Simulation summary

Calculations on a surface O atom (bonded to Zn, and to Sn of the adsorbate; accepting an H bond from O; 0.5 Å above the adsorbate-free surface's top heavy atom) beside the adsorbed product of the step O-Sn(iPr)(NMe2)2* + H2O → O-Sn(iPr)(NMe2)(OH)* + HNMe2 (earlier: Sn(iPr)(NMe2)3 binds at O-H and loses NMe2 as HNMe2) on hydroxyl-covered wurtzite-type ZnO(0001) bearing 5.6 bridge-bonded OH groups per square nanometer (areal coverage of 0.92 per square nanometer) with r2SCAN ΔSCF on r2SCAN+rVV10 geometries (remark: its lab check passed, but had no case like this; the slab has an unscreened polarization field; the product may have lower forms) yield a final-state contribution to the O 1s core-level shift relative to the substrate peak of 0.07 eV.